Calculations on WOF4 adsorbed on the F-precovered (14.5 nm⁻²), Si-terminated (112) surface of tetragonal WSi2 (lateral cell area: 1.24 nm²) with RPBE//rev-vdW-DF2 (remark: the same calculation in rev-vdW-DF2 missed its lab check on clean surfaces; the surface itself rearranges; the layer has a lower arrangement that the search missed; may include a further rebuilding of the surface; it binds differently on the clean surface) yield a weakening of adsorption relative to the clean surface (positive if weaker) of 0.18 eV.

With r²SCAN+rVV10//rev-vdW-DF2, we obtain for (CH3)3CNH2 on the hfac-covered Ru(0001) surface (1.3 hfac nm⁻²) (1.59 nm² cell, hfac: hexafluoroacetylacetonate) (remark: the same calculation in rev-vdW-DF2 missed its lab check on clean surfaces; the clean surface's cell may differ in width) a weakening of adsorption relative to the clean surface (positive if weaker) of -0.65 eV.

With optB88-vdW//rev-vdW-DF2, we obtain for N2* on Rh(111) at an EtCp precoverage of 1.9 nm⁻² (lateral cell area: 1.57 nm²) (remark: the same calculation in rev-vdW-DF2 missed its lab check on clean surfaces; the clean surface's cell may differ in width) a weakening of adsorption relative to the clean surface (positive if weaker) of -0.02 eV.

Calculations on Mo((CH3)3CN)2Cl2 adsorbed on Mo(110) precovered with 9.1 CO per nm² (lateral cell area: 1.75 nm²) with r²SCAN+rVV10//rev-vdW-DF2 (remark: the same calculation in rev-vdW-DF2 missed its lab check on clean surfaces; the surface itself rearranges; the layer rearranges into a higher form than its reference, and a lower one may exist; it may split as it lands; a ligand has nearly left the adsorbed molecule; an adsorbed state may be short-lived) yield a weakening of adsorption relative to the clean surface (positive if weaker) of 3.00 eV.

With r²SCAN+rVV10//rev-vdW-DF2, we obtain for Al(CH3)2 adsorbate on the Al/Ni-terminated NiAl(110) surface carrying 3.0 C2H5C5H4 per nm² (lateral cell area: 1.64 nm²) (remark: the same calculation in rev-vdW-DF2 missed its lab check on clean surfaces; the clean surface's cell may differ in width) a weakening of adsorption relative to the clean surface (positive if weaker) of 0.73 eV.

Calculations on SiH3CH3 on Si-terminated C54 TiSi2(111) with preadsorbed N(CH3)2 (3.7 nm⁻²) (lateral cell area: 1.36 nm²) with r²SCAN+rVV10//rev-vdW-DF2 (remark: the same calculation in rev-vdW-DF2 missed its lab check on clean surfaces; it binds differently on the clean surface) yield a weakening of adsorption relative to the clean surface (positive if weaker) of 0.16 eV.

With rev-vdW-DF2, we obtain for RhCl(CO)2 adsorbed on Si-terminated MnP-type RhSi(011) (axes b < a < c) precovered with 7.6 CH3 per nm² (lateral cell area: 1.58 nm²) (remark: this method missed its lab check on clean surfaces; the surface itself rearranges; the layer rearranges into a higher form than its reference, and a lower one may exist; it may split as it lands; the search may have missed a lower arrangement of the layer) a weakening of adsorption relative to the clean surface (positive if weaker) of 1.59 eV.

With RPBE//rev-vdW-DF2, we obtain for SiHCl3 adsorbed on Co/Si-terminated CoSi(100) precovered with 1.3 iPr-amd per nm² (1.56 nm² cell, iPr-amd: N,N'-diisopropylacetamidinate) (remark: the same calculation in rev-vdW-DF2 missed its lab check on clean surfaces; a pose with a barely broken bond is lower; an adsorbed state may be short-lived; it may split as it lands; the clean surface's cell may differ in width; it binds differently on the clean surface) a weakening of adsorption relative to the clean surface (positive if weaker) of 1.01 eV.

With r²SCAN+rVV10//rev-vdW-DF2, we obtain for adsorbed TaF5 on the silicon-terminated (10-12) surface of TaSi2 already bearing 6.5 CH3 per square nanometer (lateral cell area: 1.53 nm²) (remark: the same calculation in rev-vdW-DF2 missed its lab check on clean surfaces; the surface itself rearranges; it binds differently on the clean surface) a weakening of adsorption relative to the clean surface (positive if weaker) of 0.26 eV.

Calculations on H2O on the (111) surface of iridium precovered with 7.8 CO species per nm² (lateral cell area: 1.03 nm²) with rev-vdW-DF2 (remark: this method missed its lab check on clean surfaces; it binds differently on the clean surface) yield a weakening of adsorption relative to the clean surface (positive if weaker) of 0.24 eV.

With RPBE//rev-vdW-DF2, we obtain for MoCl5 adsorbate on tetragonal MoSi2(112) (Si termination) precovered with CH3 at 6.5 nm⁻² (lateral cell area: 1.24 nm²) (remark: the same calculation in rev-vdW-DF2 missed its lab check on clean surfaces; the surface itself rearranges; includes a transfer of charge that depends on the cell, and is probably overstated; it may split as it lands; an adsorbed state may be short-lived; the layer has a lower arrangement that the search missed; may include a further rebuilding of the surface; it binds differently on the clean surface) a weakening of adsorption relative to the clean surface (positive if weaker) of 1.75 eV.

With optB88-vdW//rev-vdW-DF2, we obtain for SiHCl3* on CH2CHCH2-precovered Ni-terminated δ-Ni2Si(100) (cell axes ordered b < a < c, 2.9 CH2CHCH2 per nm²) (lateral cell area: 1.05 nm²) (remark: the same calculation in rev-vdW-DF2 missed its lab check on clean surfaces; the layer rearranges into a higher form than its reference, and a lower one may exist; a pose with a barely broken bond is lower; an adsorbed state may be short-lived; it may split as it lands) a weakening of adsorption relative to the clean surface (positive if weaker) of 0.78 eV.

With rev-vdW-DF2, we obtain for SiH3CH3 adsorbed on Si-terminated CoSi2(111) precovered with 4.0 (Cp) per nm² (lateral cell area: 1.49 nm²) (remark: this method missed its lab check on clean surfaces; the layer has a lower arrangement that the search missed; the clean surface's cell may differ in width) a weakening of adsorption relative to the clean surface (positive if weaker) of -0.07 eV.

With rev-vdW-DF2, we obtain for Ru(acac) adsorbed on Al-terminated RuAl(100) precovered with 7.4 Al per nm² (1.61 nm² cell, acac: acetylacetonate) (remark: this method missed its lab check on clean surfaces; the surface itself rearranges; the clean surface's cell may differ in width) a weakening of adsorption relative to the clean surface (positive if weaker) of -0.89 eV.

With r²SCAN+rVV10//rev-vdW-DF2, we obtain for Ti(CH3NCH2)(N(CH3)2) adsorbed on Al-terminated Al3Ti(110) precovered with 8.6 C per nm² (1.4 nm² cell) (remark: the same calculation in rev-vdW-DF2 missed its lab check on clean surfaces; the surface itself rearranges; the layer rearranges into a higher form than its reference, and a lower one may exist; may include the slab's own magnetism; the program warned about an electronic state; the layer has a lower arrangement that the search missed; may include a further rebuilding of the surface) a weakening of adsorption relative to the clean surface (positive if weaker) of -1.49 eV.

Calculations on SiCl4 adsorbate on the Ni/Si-terminated NiSi(111) surface carrying 1.9 C2H5C5H4 per nm² (lateral cell area: 1.54 nm²) with rev-vdW-DF2 (remark: this method missed its lab check on clean surfaces; the clean surface's cell may differ in width) yield a weakening of adsorption relative to the clean surface (positive if weaker) of -0.05 eV.

Calculations on AlH(CH3)2 adsorbed on Al-terminated θ-CuAl2(001) precovered with 2.2 dmap per nm² (1.83 nm² cell, dmap: 1-dimethylamino-2-propoxide) with r²SCAN+rVV10//rev-vdW-DF2 (remark: the same calculation in rev-vdW-DF2 missed its lab check on clean surfaces; the layer rearranges into a higher form than its reference, and a lower one may exist; the clean surface's cell may differ in width; it binds differently on the clean surface) yield a weakening of adsorption relative to the clean surface (positive if weaker) of 0.23 eV.

Calculations on Co(CO)2 on Al/Co-terminated CoAl(110) with 5.5 preadsorbed AlCl per nm² (lateral cell area: 0.91 nm²) with optB88-vdW//rev-vdW-DF2 (remark: the same calculation in rev-vdW-DF2 missed its lab check on clean surfaces; the layer rearranges into a higher form than its reference, and a lower one may exist; a ligand is bound by another atom than usual) yield a weakening of adsorption relative to the clean surface (positive if weaker) of -0.42 eV.